Calculated properties

Formula & Symmetry & System & Functional & Remark & Formation enthalpy [eV] \\
\hline
HfSn$_{3}$O$_{8}$ & C2/m, monoclinic & V$_\text{Sn}^{×}$ (site 1 of 2), 36-site supercell, all Δμ = 0 relative to the elemental phases & SevenNet-l3i5 (machine-learned potential) & - & 11.43 \\
InGaO$_{3}$ & P6$_{3}$/mmc, hexagonal & F$_\text{i}^{×}$, 30-site supercell, all Δμ = 0 relative to the elemental phases & DFT (PBE) & - & 0.70 \\
Pb$_{2}$HfTiO$_{6}$ & P4mm, tetragonal & V$_\text{Ti}^{×}$, 40-site supercell, all Δμ = 0 relative to the elemental phases & PW91 & doubtful: it includes the strain energy of another functional's geometry & 12.70 \\
ordered Sn$_{0.25}$Si$_{0.75}$ & P$\bar{4}$m2, tetragonal & Si$_\text{i}^{×}$, supercell of 32 atoms, under tin-rich conditions & DFT (PBE) & doubtful: it includes the strain energy of another functional's geometry & 3.22 \\
Hf$_{2}$TiNbN$_{4}$ & Pmmm, orthorhombic & Ti$_\text{Nb}^{×}$, 32-site supercell, all Δμ = 0 relative to the elemental phases & DFT (PBEsol) & - & -1.31 \\
NbMoSSe3 & P3m1 & neutral Mo-on-Nb antisite, 24-atom cell, from the pure elements & rev-vdW-DF2 & - & 0.46 \\
AlGaN2 & R-3m & neutral Al-on-Ga antisite, 28-atom cell, from the pure elements & DFT-LDA & doubtful: it includes the strain energy of another functional's geometry & -2.44 \\
Ge13Si3 & Cm & neutral H interstitial, 32-atom cell, Ge-rich & optB88-vdW & doubtful: it includes the strain energy of another functional's geometry & 1.03 \\
Li$_{2}$TaNbO$_{6}$ & R3, rhombohedral & Nb$_\text{Li}^{×}$ (site 1 of 2), 40-site supercell, all Δμ = 0 relative to the elemental phases & DFT (PBE) & - & 2.58 \\
ordered Al$_{0.5}$Ga$_{0.5}$As & Cm, monoclinic & V$_\text{As}^{×}$ (site 4 of 4), 36-site supercell, all Δμ = 0 relative to the elemental phases & PET-OMat-S+D3(BJ) (machine-learned potential) & - & 3.43 \\
ordered MoS$_{0.5}$Se$_{1.5}$ & P3m1, trigonal & V$_\text{S}^{×}$, (0001) biaxial strain ε = -1%, 24-atom cell, relative to the pure elements & MACE-MPA-0 (machine-learned potential) & doubtful: it includes the strain energy of another functional's geometry & 2.54 \\
NbSnS$_{4}$ & P2/m, monoclinic & V$_\text{Sn}^{×}$, 24-site supercell, all Δμ = 0 relative to the elemental phases & PET-OMAD-S (machine-learned potential) & doubtful: it includes the strain energy of another functional's geometry & 2.61 \\